Simulation summary

According to r²SCAN, ScTi3 in P63/mmc has a crystal density of 4.14 g/cm³, an energy above the lowest-energy combination of other phases of 75 meV per atom, a cohesive energy of 4.43 eV per atom and a DOS at EF of 0.84 per eV per atom.
As measured, La3B2N4 (Immm) has a density of 6.43 g/cm³ (orthorhombic, single crystal, calculated from X-ray cell, X-ray diffraction). At the r²SCAN level, La3B2N4 in Immm shows a crystal density of 6.41 g/cm³, an energy above the lowest-energy combination of other phases of -17 meV per atom, a cohesive energy of 6.32 eV per atom and a DOS at EF of 0.12 per eV per atom.
At the r²SCAN level, Cu2GaAlO4 in P-3m1 shows a crystal density of 5.74 g/cm³, an energy above the lowest-energy combination of other phases of 11 meV per atom and a cohesive energy of 5.07 eV per atom.
According to r²SCAN, SrMg2(AsO4)2 in R-3 has a crystal density of 4.36 g/cm³, an energy above the lowest-energy combination of other phases of 20 meV per atom and a cohesive energy of 4.90 eV per atom.
At the r2SCAN+U level, CuZnW2O8 in P1 shows a crystal density of 7.83 g/cm³ and an energy above the lowest-energy combination of other phases of 10 meV per atom.
According to r²SCAN, Cu3Ga in P63/mmc has a crystal density of 8.92 g/cm³, an energy above the lowest-energy combination of other phases of -4 meV per atom, a cohesive energy of 3.73 eV per atom and a DOS at EF of 0.30 per eV per atom.
At the r2SCAN+rVV10 level, MgGa2S4 in I-4 shows a crystal density of 3.17 g/cm³, an energy above the lowest-energy combination of other phases of 13 meV per atom and a cohesive energy of 3.96 eV per atom.
At the r2SCAN+rVV10 level, Ge2SeS in P21/m shows a crystal density of 4.76 g/cm³, an energy above the lowest-energy combination of other phases of 30 meV per atom and a cohesive energy of 3.72 eV per atom.
According to r²SCAN, LiIr in P-6m2 has a crystal density of 12.48 g/cm³, an energy above the lowest-energy combination of other phases of 24 meV per atom, a cohesive energy of 4.61 eV per atom and a DOS at EF of 0.54 per eV per atom.
According to GGA-PBEsol, Ba4SI3 in P2/c has a crystal density of 5.28 g/cm³, an energy above the lowest-energy combination of other phases of 14 meV per atom and a DOS at EF of 0.50 per eV per atom.
According to r²SCAN, Al2(CN2)3 in R-3c has a crystal density of 2.47 g/cm³, an energy above the lowest-energy combination of other phases of 70 meV per atom and a cohesive energy of 5.87 eV per atom.
At the r²SCAN level, LiSc2Pt2 in Immm shows a crystal density of 9.15 g/cm³, an energy above the lowest-energy combination of other phases of 29 meV per atom, a cohesive energy of 5.24 eV per atom and a DOS at EF of 0.56 per eV per atom.